DFT results

| formula | space group | method | electron mass in the lightest direction [mₑ] | electron mass in the heaviest direction [mₑ] | electrons' distance to the next band at their edge [eV] | electrons' least distance to the next band, among the states near their edge [eV] | distance from the electrons' edge to the other spin's [eV] | hole mass in the lightest direction [mₑ] |
|---|---|---|---|---|---|---|---|---|
| CdSbSe$_2$Cl | Pnma | r2SCAN+rVV10 | 0.15 | 2.88 | 0.33 | 0.00 | 0.00 | 1.81 |